Calculated properties

We ran GGA-PBEsol on CaInCl3 (Cmcm) and found that its lowest optical phonon frequency at Γ (imaginary shown as negative) is 30.42 cm⁻¹, its mean high-frequency relative permittivity is 3.873 and its isotropically averaged refractive index n(λ → ∞) is 1.968. We ran Stillinger-Weber (force field) on rhombohedral Zn3CdSe2Te2 (R3m, rhombohedral) (under uniaxial strain of +1.5% in the [11-20] direction) and found that its lowest optical phonon frequency at Γ (imaginary shown as negative) is 44.13 cm⁻¹. We ran r²SCAN on monoclinic CoK2F2Br2 (C2/m, monoclinic) (-1% biaxial strain parallel to (001)) (remark: doubtful: the cells may be in different spin or electronic states, so their differences needn't come from the stated change) and found that its lowest optical phonon frequency at Γ (imaginary shown as negative) is 48.38 cm⁻¹. We ran HSE on tetragonal intermetallic Ti2Co (I4/mcm, tetragonal) and found that its lowest optical phonon frequency at Γ (imaginary shown as negative) is 148.2 cm⁻¹. We ran PET-OMAD-S (machine-learned potential) on tetragonal BeMgGe2As4 (I-4, tetragonal) and found that its lowest optical phonon frequency at Γ (imaginary shown as negative) is 73.24 cm⁻¹. We ran r²SCAN on orthorhombic InTaO4 (indium tantalum oxide) (Cmmm, orthorhombic) and found that its lowest optical phonon frequency at Γ (imaginary shown as negative) is 26.20 cm⁻¹, its isotropic average of the lattice thermal conductivity tensor at 300 K is 12.75 W m-1 K-1 and its directionally averaged lattice thermal conductivity at 300 K without isotope scattering is 12.76 W m-1 K-1. We ran HSE on Mg2La2Pd (I4/mmm) (+3% biaxial strain in the (001) plane, other dimensions held) and found that its lowest optical phonon frequency at Γ (imaginary shown as negative) is 43.92 cm⁻¹. When monoclinic W2Mo2Se7S (Cm, monoclinic) (under uniaxial strain of -0.5% in the [001] direction) is calculated with rVV10, the lowest optical phonon frequency at Γ (imaginary shown as negative) is 22.92 cm⁻¹. We ran r²SCAN on trigonal SrMn2P2 (strontium manganese phosphide) (P-3m1, trigonal) (at the lattice parameters of CaMn2P2) (remark: doubtful) and found that its lowest optical phonon frequency at Γ (imaginary shown as negative) is 140.1 cm⁻¹. When hexagonal SnTe (tin telluride) (P63mc, hexagonal) is calculated with r2SCAN+rVV10, the lowest optical phonon frequency at Γ (imaginary shown as negative) is 18.51 cm⁻¹. When orthorhombic Zn4BeSeTe4 (Imm2, orthorhombic) (+1% biaxial strain parallel to (100)) is calculated with GGA-PBEsol, the lowest optical phonon frequency at Γ (imaginary shown as negative) is 44.21 cm⁻¹. When tetragonal intermetallic HfTiMnCo (P4mm, tetragonal) is calculated with HSE03, the lowest optical phonon frequency at Γ (imaginary shown as negative) is 121.7 cm⁻¹. When monoclinic Cd2Pb4S3Se3 (C2/m, monoclinic) (under uniaxial strain of +1.5% in the [010] direction) is calculated with HSE, the lowest optical phonon frequency at Γ (imaginary shown as negative) is -48.01 cm⁻¹. We ran HSE on tetragonal AgBiF4 (silver bismuth fluoride) (I41/amd, tetragonal) and found that its lowest optical phonon frequency at Γ (imaginary shown as negative) is -50.27 cm⁻¹. We ran GGA-PBEsol on InGaBi2 (P-4m2) (remark: metallic, and in good metals electrons carry most of the heat; the lattice part leaves out scattering by electrons, so may be too high) and found that its lowest optical phonon frequency at Γ (imaginary shown as negative) is 22.60 cm⁻¹, its isotropic average of the lattice thermal conductivity tensor at 300 K is 4.345 W m-1 K-1, its lattice thermal conductivity κ_⊥ (normal to c) at 300 K is 4.340 W m-1 K-1, its c-axis phonon thermal conductivity κ_ph at T = 300 K is 4.354 W m-1 K-1 and its directionally averaged lattice thermal conductivity at 300 K without isotope scattering is 4.352 W m-1 K-1. When AlGa3S2Se4 (Cm) is calculated with r²SCAN, the lowest optical phonon frequency at Γ (imaginary shown as negative) is 59.08 cm⁻¹.